{"compound": "triclinic CoFeF₆", "space_group": "P1̄", "method": "GW (G₀W₀@r2SCAN)", "calculated min. direct gap [eV]": 2.81, "calculated electronic band gap E_g with SOC included [eV]": 2.76, "magnitude of the valence-band-edge exchange splitting [eV]": 1.27, "energy separation between the spin-up and spin-down conduction band minima [eV]": 1.34, "Z_VBM": 0.62, "quasiparticle residue at the bottom of the conduction band": 0.59}
{"compound": "RhPd8", "space_group": "I4/mmm", "method": "r²SCAN", "shortest Pd–Pd bond length [angstrom]": 2.73, "Rh–Pd nearest-neighbor distance [angstrom]": 2.74}
{"compound": "tetragonal TiCo₂Zn", "space_group": "P4/mmm", "method": "r²SCAN", "abs(C_Q) for Co [MHz]": 20.4, "highest nuclear quadrupole resonance frequency of cobalt [MHz]": 4.37, "EFG V_zz (Zn) [×10²¹ V/m²]": -1.49, "electric field gradient asymmetry η at the zinc nucleus": 0.00, "abs(C_Q) for Zn [MHz]": 4.39, "highest nuclear quadrupole resonance frequency of zinc [MHz]": 1.32}
{"compound": "tetragonal Au₂PdGa", "space_group": "P4/mmm", "method": "r²SCAN", "calculated electronic band gap E_g with SOC included [eV]": 0.00}
{"compound": "K2AgSbS4", "space_group": "Pnn2", "method": "r2SCAN+rVV10 shifted to the HSE06 gap", "n_a(589 nm)": 2.42, "n (E ∥ b, λ = 589 nm)": 2.41, "index of refraction for c-polarized light (589 nm)": 2.32}
{"compound": "inverse Heusler Mn2NiGa", "space_group": "F-43m", "method": "r²SCAN", "per-atom electron population of the occupied Mn(3d) states": 5.6, "normalized first moment of the occupied Mn 3d projected density of states about E_F [eV]": -3.28, "per-atom electron population of the occupied Ni(3d) states": 8.9, "normalized first moment of the occupied Ni 3d projected density of states about E_F [eV]": -2.04, "per-atom electron population of the occupied Ga(4s) states": 1.3, "normalized first moment of the occupied Ga 4s projected density of states about E_F [eV]": -7.52}
{"compound": "C7H8Cl3N4ORe", "space_group": "P-1", "method": "r2SCAN+rVV10", "B/G": 2.45, "longitudinal acoustic velocity [km/s]": 2.90, "shear wave velocity [km/s]": 1.49, "average sound velocity [km/s]": 1.67, "Debye temperature θ_D [K]": 218, "minimum lattice thermal conductivity κ_min [W m⁻¹ K⁻¹]": 0.63}
{"compound": "rhombohedral K₃Sc₃SnS₈", "space_group": "R3̄m", "method": "r²SCAN", "CBM effective mass [mₑ]": 0.37}
{"compound": "orthorhombic NiPdPtGa", "space_group": "Pmmm", "method": "r²SCAN", "saturation magnetization [T]": 0.19, "spin polarisation at the Fermi level [%]": -62}
{"compound": "monoclinic KHF", "space_group": "C2/m", "method": "r2SCAN+rVV10 shifted to the HSE06 gap", "direct absorption onset at α = 1 μm⁻¹ [eV]": 8.25, "calculated offset of the absorption onset above the band gap [eV]": 0.19, "direct absorption onset at α = 10 μm⁻¹ [eV]": 8.67, "α at 589 nm (direct transitions only) [per μm]": 0.00, "ideal solar cell efficiency for a 0.5 μm thick absorber with direct absorption only [%]": 0.0}
{"compound": "monoclinic Tl₃Ac₂NpS₆", "space_group": "C2/m", "method": "r2SCAN+rVV10", "formation energy relative to the convex hull [meV atom⁻¹]": 47, "cohesive energy [eV per atom]": 4.81, "D_calc [g cm⁻³]": 7.00, "formation enthalpy with spin-orbit coupling [eV per atom]": -1.582}
{"compound": "orthorhombic CeEuAgTe₃", "space_group": "Cmcm", "method": "r2SCAN+rVV10", "CBM effective mass [mₑ]": 1.10}
{"compound": "monoclinic Cs₂CuH₄F₁₀", "space_group": "P2₁/c", "method": "r²SCAN", "average Bader volume per Cs atom [Å³]": 34.5, "average Bader volume per Cu atom [Å³]": 6.3, "average Bader volume per H atom [Å³]": 1.0, "average Bader volume per F atom [Å³]": 16.3}
{"compound": "trigonal GeSb₄Se₇", "space_group": "P3̄m1", "method": "r2SCAN shifted to the HSE06 gap+SOC", "n_⊥c (λ = 589 nm)": 5.38, "index of refraction for c-polarized light (589 nm)": 6.27}
{"compound": "double perovskite Ba₂CaReO₆", "space_group": "Fm3̄m", "method": "r²SCAN", "highest nuclear quadrupole resonance frequency of oxygen [MHz]": 0.223}
{"compound": "monoclinic Ta₅Ru₆Sn", "space_group": "P2/m", "method": "r²SCAN", "reflectance at 450 nm [%]": 54, "reflectance at 550 nm [%]": 54, "reflectance at 633 nm [%]": 55, "reflectance at 650 nm [%]": 55}
{"compound": "orthorhombic TiAl", "space_group": "Pnma", "method": "r²SCAN", "average Bader volume per Ti atom [Å³]": 12.9, "average Bader volume per Al atom [Å³]": 19.3}
{"compound": "cubic Na₂CdPb", "space_group": "F4̄3m", "method": "r²SCAN", "Na–Cd nearest-neighbor distance [angstrom]": 3.19, "shortest Na–Na bond length [angstrom]": 3.19, "Na–Pb nearest-neighbor distance [angstrom]": 3.19}
{"compound": "monoclinic Y₄NiSb", "space_group": "P2₁/m", "method": "r²SCAN", "electronic density of states at the Fermi level N(E_F) [per eV per atom]": 0.60}
{"compound": "rhombohedral Hf₂BSe", "space_group": "R3̄m", "method": "r²SCAN", "per-atom electron population of the occupied Hf(5d) states": 2.9, "normalized first moment of the occupied Hf 5d projected density of states about E_F [eV]": -3.25, "per-atom electron population of the occupied B(2p) states": 2.7, "normalized first moment of the occupied B 2p projected density of states about E_F [eV]": -2.35, "per-atom electron population of the occupied Se(4p) states": 4.6, "normalized first moment of the occupied Se 4p projected density of states about E_F [eV]": -4.76}
{"compound": "orthorhombic Zr₄Ru₃Rh", "space_group": "Pmmm", "method": "r²SCAN", "interband imaginary permittivity ε″ at 3 eV": 17, "interband imaginary permittivity ε″ at 5 eV": 14}
{"compound": "C22H14Br2N2", "space_group": "Pnc2", "method": "r2SCAN+rVV10", "a-axis hole effective mass [mₑ]": 2.7, "hole effective mass along the b axis [mₑ]": 5.6, "hole effective mass along [001] [mₑ]": 8.4}
{"compound": "Ag2ClF2", "space_group": "Fddd", "method": "r²SCAN", "CBM effective mass [mₑ]": 2.10}
{"compound": "tetragonal Rb₃Pa₂S₅Cl₂", "space_group": "I4/mmm", "method": "r2SCAN+rVV10", "Pa–S nearest-neighbor distance [angstrom]": 2.62, "Pa–Cl nearest-neighbor distance [angstrom]": 2.75, "Rb–Cl nearest-neighbor distance [angstrom]": 3.26, "Rb–S nearest-neighbor distance [angstrom]": 3.43}